- Si2GeSn in #160: DFT-PBE lattice parameter along the a axis 4.110 angstrom, c-axis length 20.33 angstrom, D_calc 4.145 g cm⁻³, average nearest-neighbor distance ⟨dNN⟩ 2.473 angstrom